First-principles data

fcc iridium (100) surface with one adsorbed chlorine atom per cell, 118 Å² surface cell by DFT (r2SCAN) → avg. Ir-Cl bond length, deposit–substrate 2.38 angstrom